First-principles data

r2SCAN with spin–orbit coupling run on GeNb(PO4)3 in R3c finished: VB spin splitting = 0.00 meV, conduction-band spin splitting = 0.00 meV
r2SCAN with spin–orbit coupling run on Cs4Re6Se13 in C2/c finished: VB spin splitting = 0.00 meV, α (VB spin splitting) = 0.00 eV Å, conduction-band spin splitting = 0.00 meV, spin-splitting parameter α of the conduction band = 0.00 eV Å
r2SCAN with spin–orbit coupling run on cesium cadmium nitrite (CsCd(NO2)3) in R3 finished: VB spin splitting = 4 meV, α (VB spin splitting) = 0.14 eV Å, conduction-band spin splitting = 3 meV
r2SCAN with spin–orbit coupling run on Y2ZrS5 in Pnma finished: VB spin splitting = 0.00 meV, α (VB spin splitting) = 0.00 eV Å, conduction-band spin splitting = 0.00 meV, spin-splitting parameter α of the conduction band = 0.00 eV Å
r2SCAN with spin–orbit coupling run on Ca3Ga3N5 in P-1 finished: VB spin splitting = 0.00 meV, α (VB spin splitting) = 0.00 eV Å, conduction-band spin splitting = 0.00 meV, spin-splitting parameter α of the conduction band = 0.00 eV Å
r2SCAN with spin–orbit coupling run on NaYP4O12 in P2_1/c finished: VB spin splitting = 0.00 meV, α (VB spin splitting) = 0.00 eV Å, conduction-band spin splitting = 0.00 meV, spin-splitting parameter α of the conduction band = 0.00 eV Å
r2SCAN with spin–orbit coupling run on Rb2Ni3Se4 in Fddd finished: VB spin splitting = 0.00 meV, α (VB spin splitting) = 0.00 eV Å, conduction-band spin splitting = 0.00 meV, spin-splitting parameter α of the conduction band = 0.00 eV Å
r2SCAN with spin–orbit coupling run on Li5BiS4 in Immm finished: VB spin splitting = 0.00 meV, α (VB spin splitting) = 0.00 eV Å, conduction-band spin splitting = 0.00 meV, spin-splitting parameter α of the conduction band = 0.00 eV Å